First-principles data

AgPt$_{4}$Ba$_{8}$ (Cm) by r2SCAN → ΔH$_{f}$ -0.61 eV/atom
RbNbO$_{9}$S$_{2}$ (Pnma) by r2SCAN → E$_{hull}$ 0.0 meV/atom, energy of cohesion 4.94 eV/atom, density 3.26 g cm⁻³
YNiIr2B (P4/mmm), 193Ir Mössbauer spectrum by r2SCAN → Ir IS vs. Ir metal 0.00 mm/s
TaUBaO$_{6}$ (P$\bar{3}$1c) by r2SCAN+U → net magnetic moment μ 0.11 μB per atom
SnCu (Cmcm) by r2SCAN → interband part of Im ε(ω) at a photon energy of 3 eV 12, interband part of Im ε(ω) at a photon energy of 5 eV 5.4
Sc$_{4}$PI$_{5}$ (C2/m) by r2SCAN+rVV10 → interband part of Im ε(ω) at a photon energy of 3 eV 1.1, interband part of Im ε(ω) at a photon energy of 5 eV 6.1
SrMgCoP$_{2}$O$_{8}$ (P$\bar{1}$) by HSE06 → calculated minimum direct energy gap 4.83 eV
Ni$_{9}$Ge$_{2}$As (P4/mmm) by r2SCAN → ΔH$_{f}$ -0.21 eV/atom